{"compound": "baddeleyite-type hafnium oxide", "system": "sulfur substitutional on oxygen neighboring an yttrium substitutional on hafnium (SO–YHf), charge 0, spin 1/2, on the O site with 3 Hf at a mean 2.08 Å, about C1 symmetry, nucleus: Y with 6 O at 2.16 to 2.32 Å and 1 S at 2.90 Å, part of the defect, 2.9 Å from the atom with the most spin", "method": "DD-PBE0 on HSE06 geometries", "remark": "this charge is never the stable one", "Voronoi atomic spin population ρ [electrons]": 0.021}